Computed values

SevenNet-l3i5 (machine-learned potential) gives Co2AgCu3Al2 (space group R3m) a ΔHf of -0.09 eV/atom.
Measurements on unstrained GaS (P63/mmc) find a band gap of 2.53 eV. HSE06+D3 predicts that β-gallium(II) sulfide (-1.5% uniaxial strain along [11-20]) has a calculated bandgap energy of 2.55 eV.
MACE-MPA-0 (machine-learned potential) predicts that V6IrCo (space group I4/mmm) has an isotropic shear modulus μ (Hill approximation) of 74.36 GPa, an aggregate Young's modulus Y (VRH) of 201.8 GPa, an elastic stiffness coefficient c11 of 321.5 GPa, an elastic stiffness coefficient c12 of 166.6 GPa, an elastic stiffness coefficient c13 of 197.7 GPa and an elastic stiffness coefficient c33 of 362.5 GPa.
rVV10 predicts that CSe2 (carbon diselenide) (space group Cmce) (at 0.5 GPa) has a volume per atom of 26.6 Å³ per atom.